DFT results

According to DFT (PBEsol), monoclinic YSc2Al3N6 (C2/m) (biaxially strained by +2% in the (001) plane) has a V/N of 10.8 Å3/atom.
At the DFT (PBE) level, MnPdCoPt5 (Pmm2) shows a magnetic moment per atom of 0.83 μB/atom.
At the r2SCAN meta-GGA level, trigonal yttrium monoiodide (YI) (P-3m1) shows a D(E) averaged from about 0.2 eV below to about 0.2 eV above E_F of 1.450 states/eV per atom and a Fermi-surface average of v_F of 1.979 10⁵ m/s.
According to DFT (PBEsol), trigonal Cd5ZnS6 (P3m1) (biaxially strained by -1% in the (0001) plane) (remark: doubtful) has a static ε_r of 9.5.